atomic phosphorus adsorbed on IrAl(110) exposing both Al and Ir atoms
functional: rev-vdW-DF2
d(P_ads–Ir_surf), shortest: 2.29 Å
d(P_ads–Al_surf), shortest: 2.81 Å